Calculated properties

Compound, Space group, Case, Method, Remark, Result
the reaction CH2CH(CH2)O* → CH2CH(CH)O* + H* on Ir(100), -, -, RPBE//rev-vdW-DF2, -, Ea from the adsorbed reactant 0.60 eV
the reaction SiHCl3* → SiHCl2* + Cl* on Si-terminated TaSi2(10-12) precovered with 11.8 Si per nm², -, 1.53 nm² cell, RPBE//rev-vdW-DF2, -, "ETS − E(separately adsorbed products) 2.20 eV; apparent activation barrier, referenced to the gas-phase reactant 1.28 eV"
a-InGaZnO (In:Ga:Zn = 10:1:1), -, "In atom (bonded to 6 O; 2.84 Å from the defect) at interstitial H (charge +1; as a hydroxyl; nearest metals In at 2.4 Å, In at 2.6 Å, In at 2.7 Å, In at 2.8 Å and In at 3.1 Å)", HSE06 on r2SCAN geometries, "such values missed their lab check, which had only other elements; a learned potential made the glass", ¹¹⁵In quadrupolar coupling constant C_Q 177 MHz
periodic bulk crystal of GaF3, R-3c, etch reaction GaF3(s) + 2 Hdmae(g) → GaF(dmae)2(g) + 2 HF(g) (dmae = 2-dimethylaminoethoxide), RPBE//r2SCAN+rVV10, only r2SCAN+rVV10 has a lab check's verdict, net reaction energy per atom removed 0.71 eV